hydroxylated monoclinic HfO2(001), with 7.6 bridging OH per nm², then modified (OH replaced by Cl: 5.7 per nm²), recoil ejection of HfCl from the surface, kick away from the surface along its normal, on HfCl as a whole incl. bridging ligands, 4 Hf-O, 1 Hf-Cl and 1 Cl-Hf anchoring bonds, Hf 2.52 Å below the topmost atom, 1.06 nm² cell, 0 K by DFT-r2SCAN (remark: not checked against measurements) → neutral HfCl removal energy at frozen geometry 19.16 eV
initially bare Ge(100), with buckled dimers (p(2×2)), then modified (added HF: 4.7 per nm²), recoil ejection of F from the surface, kick along the outward normal to the F atom, which has 1 F-Ge bond to the surface and is outermost, 1.28 nm² cell at 0 K by PBEsol on r2SCAN geometries (remark: the same calculation in r2SCAN missed its lab check on differences between elements' cohesive energies) → unrelaxed removal energy of neutral F (all atoms fixed) 5.47 eV